Computed values

PBE0-D3(BJ) predicts that the gas-phase reaction TaF4(OtBu) → TaF4 + OtBu has a Ta-O distance to the leaving ligand in the reactant of 1.819 Å, a total Wiberg-Mayer bond order to the leaving ligand of 1.18, a relaxed force constant of the bond that breaks of 495 N/m, a Bader charge on the leaving ligand in the reactant of -0.47 e and an electronic dissociation energy to unrelaxed fragments of 528 kJ/mol.